{"formula": "ordered Si1.5Ge1.5N4", "sg": "No. 6", "case": "-2.4% (001) biaxial strain", "xc": "PBE", "electron effective mass [electron masses]": 0.39}
{"formula": "CdZnSnO4", "sg": "Pmma", "xc": "PBE", "electron effective mass [electron masses]": 0.15}
{"formula": "Pb2BiNbO6", "sg": "No. 25", "xc": "rev-vdW-DF2", "electron effective mass [electron masses]": 0.54}
{"formula": "Mo4S3Se2Te3", "sg": "No. 6", "xc": "GLLB-SC", "electron effective mass [electron masses]": 0.55}
{"formula": "tetragonal YOCl", "sg": "No. 129", "case": "+1.5% (001) biaxial strain", "xc": "PBEsol", "electron effective mass [electron masses]": 0.64}
{"formula": "InS", "case": "isolated sheet, in-plane uniaxial ε = +3.2%, ⊥ shortest lattice translation", "xc": "LDA", "electron effective mass [electron masses]": 0.22}
{"formula": "ordered Al0.2Sc0.8N", "sg": "No. 87", "case": "uniaxially strained by +1.5% along [001], zero transverse strain", "xc": "PBEsol", "remark": "doubtful: the gap is so narrow that the bands may be inverted", "electron effective mass [electron masses]": 0.25}
{"formula": "Sn2ZrTiO6", "sg": "No. 25", "case": "[001] axis strained uniaxially by +2%", "xc": "LDA", "electron effective mass [electron masses]": 0.34}
{"formula": "ε-Lu2S3", "xc": "r2SCAN", "remark": "doubtful", "electron effective mass [electron masses]": 0.91}
{"formula": "InGa2AlS6", "sg": "No. 146", "xc": "revPBE+D3(BJ)", "electron effective mass [electron masses]": 0.12}
{"formula": "RbKNb2O6", "sg": "P4/mmm", "case": "+0.8% uniaxial strain along [001]", "xc": "PBE", "electron effective mass [electron masses]": 0.37}
{"formula": "Li2NbBiO6", "sg": "No. 146", "case": "under biaxial strain of +4.5% in the (0001) plane, other dimensions fixed", "xc": "optB88-vdW", "remark": "doubtful", "electron effective mass [electron masses]": 0.70}
{"formula": "Zn4SSe2Te", "sg": "No. 156", "case": "+2.4% (0001) biaxial strain", "xc": "PBE", "electron effective mass [electron masses]": 0.10}
{"formula": "cubic perovskite LaAlO3", "case": "+2% (111) biaxial strain", "xc": "r2SCAN", "electron effective mass [electron masses]": 0.58}
{"formula": "HfGeSi2O8", "sg": "No. 119", "xc": "revPBE", "electron effective mass [electron masses]": 0.37}
{"formula": "Pb2SbPO6", "sg": "No. 25", "xc": "PBEsol", "electron effective mass [electron masses]": 0.36}
{"formula": "NaCuBr2", "sg": "R-3m", "xc": "PBEsol", "electron effective mass [electron masses]": 0.24}
{"formula": "CaBaTi2O6", "sg": "No. 99", "xc": "r2SCAN", "remark": "doubtful", "electron effective mass [electron masses]": 0.65}
{"formula": "Pb3ZrTi2O9", "sg": "No. 6", "case": "under biaxial strain of +2.25% in the (001) plane, other dimensions fixed", "xc": "revPBE", "remark": "doubtful", "electron effective mass [electron masses]": 1.10}
{"formula": "ordered WTe0.5Se1.5", "case": "isolated sheet", "xc": "optB88-vdW", "electron effective mass [electron masses]": 0.40}
{"formula": "BaPbTi2O6", "sg": "No. 38", "xc": "r2SCAN", "electron effective mass [electron masses]": 0.84}
{"formula": "SnPbSi2O8", "sg": "No. 47", "xc": "LDA", "electron effective mass [electron masses]": 0.25}
{"formula": "Tl3NbSe4", "sg": "I-43m", "xc": "revPBE", "electron effective mass [electron masses]": 1.28}
{"formula": "K4NaAgCl6", "sg": "No. 65", "case": "shear strain of +3.38% between the [010] and [001] directions", "xc": "PBE", "electron effective mass [electron masses]": 0.52}
{"formula": "ordered Ga0.5Al0.5N", "sg": "No. 8", "xc": "PBEsol+D3(BJ)", "electron effective mass [electron masses]": 0.25}
{"formula": "ordered In0.5Ga0.5S", "case": "isolated sheet, +1% uniaxial strain along the shortest lattice vector, other dimensions fixed", "xc": "GLLB-SC", "electron effective mass [electron masses]": 0.27}
{"formula": "ordered Ge0.5Si0.5C", "sg": "No. 186", "case": "with the lattice vectors of TiSiC2", "xc": "GLLB-SC", "electron effective mass [electron masses]": 0.35}
{"formula": "NaI", "sg": "No. 225", "xc": "PBE", "electron effective mass [electron masses]": 0.28}
{"formula": "H4MgO2BrCl", "sg": "No. 8", "case": "with the lattice vectors of H4MnO2BrCl", "xc": "MS2", "electron effective mass [electron masses]": 0.41}
{"formula": "VF2", "sg": "No. 136", "case": "+0.5% (001) biaxial strain", "xc": "mBJ", "electron effective mass [electron masses]": 1.79}
{"formula": "ordered Sn0.25Ge0.75S", "sg": "No. 6", "xc": "rev-vdW-DF2", "electron effective mass [electron masses]": 0.25}
{"formula": "BeMgO2", "sg": "No. 156", "xc": "PBEsol", "electron effective mass [electron masses]": 0.53}